DFT results

DFT-HSE06 gives a (112̄0)-oriented surface of ZnSe (zinc monoselenide) (space group R3m) (10.0 Å thick) an E_vac − E_CBM of 3.47 eV. As measured, ZnSe (F-43m) has an electron affinity of 4.09 eV (approximate value).

DFT-PBEsol gives Ta substituting for Cu in chalcopyrite CuAlSe2 (space group I-42d) (1 in 8) a total magnetic moment per cell of 3.926 μB and a highest spin moment of any atom of 1.600 μB.

MACE-MPA-0 (machine-learned potential) predicts that Ti4AgAu5 (space group Cmmm) has an elastic Debye temperature θ_D of 221.5 K.

optB88-vdW gives a (001)-oriented surface of Ti₆Ru₅Ir (space group Immm) (6.5 Å thick) an electron work function of 4.34 eV.

DFT-r2SCAN predicts that the point defect Ga_{Al} (next to 9 Al and 3 Cu) in Ag₃Cu₂Al₃ (space group R3m) (1/12 substitution) has a substitutional energy of 0.21 eV.

DFT-r2SCAN gives TaCo₂Cu (space group Fm3̄m) a DOS within ~0.4 eV of E_F of 0.441 states/eV per atom.

DFT-HSE06 predicts that a (110)-oriented surface of AgInSn (space group F4̄3m) (9.3 Å thick) has a DOS within ~0.2 eV of E_F of 0.282 states/eV per atom.

TASK predicts that a film, in (001) orientation, of ordered Cd₀.₅Hg₀.₅Te (roughly 12 angstroms thick, using the ordered phase's crystallographic axes) has an E_vac − E_CBM of 3.22 eV.

DFT-PBEsol gives a (110)-oriented surface of YAuAgIn (space group F4̄3m) (7.3 Å thick) a DOS within ~0.2 eV of E_F of 0.625 states/eV per atom.

r2SCAN+SOC gives MoRu₅ (space group P6̄m2) a DOS within ~0.4 eV of E_F of 0.893 states/eV per atom.

MACE-MPA-0 (machine-learned potential) predicts that Ti₂Ta₂Ru₃Cu (space group R3m) has a volume of 15.2 Å³/atom.

LAK predicts that a neutral N interstitial in HfNb2WN4 (space group P-6m2) (32-atom cell) has a DOS within ~0.4 eV of E_F of 0.289 states/eV per atom.